DFT results

With optPBE-vdW, we obtain for CuHg2GaTeS3 [Cm] a mixing enthalpy with respect to I-42m CuHg2GaTe4 and I-42m CuHg2GaS4 of 19.73 meV per atom.
Calculations on CuHg2GaTe2S2 [C2] with optPBE-vdW yield a mixing enthalpy with respect to I-42m CuHg2GaTe4 and I-42m CuHg2GaS4 of 15.22 meV per atom.